- Ga$_6$P$_3$As$_2$Sb (P$\bar{4}$m2, #115), on the lattice of In6P3As2Sb: r2SCAN meta-GGA calculated band gap E$_g$ 0.00 eV
- Nb$_4$TaCN$_4$ (P$\bar{6}$m2, #187): PET-OMat-S (machine-learned potential) bulk elastic modulus 309 GPa
- Zr$_2$Co$_2$Ag (Immm, #71), +1.5% biaxial strain in the (001) plane, other dimensions held: DFT (PBEsol) calculated band gap E$_g$ 0.00 eV
- Cs$_4$RbCuO$_2$S (P4/mmm, #123): DFT (PBEsol) (remark: doubtful) mean high-frequency relative permittivity 3.602, directionally averaged long-wavelength refractive index 1.898